First-principles data

[r2SCAN+rVV10] rhombohedral Sr2NBr (10-14) on top of SiC (110) [F-43m]: interface separation energy = 1.75 J m⁻², minimum atom–atom distance between film and substrate = 1.81 Å, interface dipole = -3.06 eV
[r2SCAN+rVV10] Mg (0001) coating on TiAl-ended Ti3AlC (001): work of interfacial separation per unit area = 1.93 J m⁻², W_adh (upper limit 2 × metal surface energy) = 1.33 J m⁻², contact angle = 0 °, interfacial separation = 2.28 Å
[r2SCAN+rVV10] hexagonal LiO (10-12) on top of tetragonal InGaSb2 (112) [zincblende (110)]: interface separation energy = 1.30 J m⁻², minimum atom–atom distance between film and substrate = 1.95 Å, interface dipole = -0.50 eV
[r2SCAN+rVV10] Cmcm ZrSi2(010) on P-31m SrSb2O6(10-12) (remark: this method failed a lab check: work of separation): interface separation energy = 2.54 J m⁻²